First-principles data

aluminum orthoniobate (I4_1/a) by MACE-MPA-0 (machine-learned potential) => arithmetic mean of the Voigt and Reuss shear moduli 40.54 GPa, VRH-averaged elastic modulus E 113.1 GPa, Voigt-Reuss-Hill Poisson ratio ν_VRH 0.394, longitudinal acoustic velocity (polycrystalline average) 6.797 km/s, transverse elastic wave velocity in the polycrystal 2.839 km/s, Debye temperature Θ_D from the average sound velocity 442.1 K
AlWMo (I4mm) by PET-OMat-S (machine-learned potential) => arithmetic mean of the Voigt and Reuss shear moduli 80.38 GPa, VRH-averaged elastic modulus E 211.4 GPa, elastic stiffness constant C11 280.4 GPa, elastic stiffness constant C12 155.4 GPa, elastic stiffness constant C13 148.8 GPa, elastic stiffness constant C33 249.6 GPa
Ba3HfZr2O9 (P4/mmm) by SevenNet-l3i5 (machine-learned potential) => arithmetic mean of the Voigt and Reuss shear moduli 91.50 GPa, VRH-averaged elastic modulus E 228.5 GPa
B2 ruthenium monosilicide by PET-OMAD-S (machine-learned potential) => arithmetic mean of the Voigt and Reuss shear moduli 113.6 GPa, VRH-averaged elastic modulus E 295.8 GPa, relative total energy (P213 phase taken as zero) -13.34 meV per atom, Voigt-Reuss-Hill Poisson ratio ν_VRH 0.302, longitudinal acoustic velocity (polycrystalline average) 6.784 km/s, transverse elastic wave velocity in the polycrystal 3.610 km/s